Within HSEsol, Au<sub>2</sub>Ge<sub>2</sub>BiSb [Pm] (ε_[001] = +1%, uniaxial) (remark: doubtful: it relaxed to a cell whose proportions differ from the given one's by over 8%) is found to have a theoretical electronic band gap of 0.0 eV.